Calculated properties

[HSE06+D3] orthorhombic CH3Cl (space group #36), at a pressure of 6 GPa: unit cell dimension a = 5.700 Å, b = 4.580 Å, c lattice constant = 6.860 Å, density = 1.873 g/cc, ⟨d_NN⟩ = 1.217 Å, shortest Cl–neighbor distance in the first coordination shell = 1.759 Å
[DFT (r2SCAN)] stannite Ag2ZnSnS4, (001) plane strained biaxially by +1%: computed energy gap = 0.64 eV
[DFT (r2SCAN)] trigonal LiScS2 (space group #164): orientation-averaged phonon thermal conductivity at 300 K = 4.609 W/(m·K), κ_L perpendicular to c at 300 K = 5.842 W/(m·K), lattice thermal conductivity κ_L along c at 300 K = 2.142 W/(m·K), isotropic average of the lattice thermal conductivity tensor at 300 K in the absence of isotopic disorder = 4.654 W/(m·K)
[DFT (PBEsol)] cubic MnPt2Ga (space group #225) (remark: without LO-TO splitting): highest-frequency Γ mode without LO–TO splitting = 218 cm-1
[HSE06+BSE] NaHSeO4 (space group I-4): binding energy of the lowest Q = 0 exciton = 1.277 eV, index of refraction n at a wavelength of 589 nm accounting for electron-hole attraction = 1.911
[PET-OMAD-S (machine-learned potential)] cubic Ti6PtPd (space group #200): lowest optical-branch frequency at the BZ center (negative for an imaginary mode) = 127.5 cm-1
[TM] Mg3BeSTe3 (space group R3m): computed energy gap = 2.02 eV
[optB88-vdW] hexagonal La2AgSi3 (space group #187): heat of formation = -0.57 eV/atom
[DFT (PBEsol)] trigonal CsCaSbBr6 (space group #149): elastic constant C33 = 9.99 GPa, elastic constant C44 = 4.87 GPa, VRH Poisson's ratio = 0.346, polycrystalline longitudinal elastic wave velocity v_l = 2.138 km s⁻¹, aggregate shear-wave velocity V_S = 1.037 km s⁻¹, Θ_D (elastic) = 100.4 K
[DFT (r2SCAN)] orthorhombic GaAl2BAs4 (space group #25): average electron effective mass = 0.21 m0
[DFT (r2SCAN)] trigonal SrZnCu2As2 (space group #164): heat of formation = -0.49 eV/atom
[rVV10] orthorhombic YSeI (space group #59), (001) plane strained biaxially by -2% (remark: without LO-TO splitting): highest-frequency Γ mode without LO–TO splitting = 217 cm-1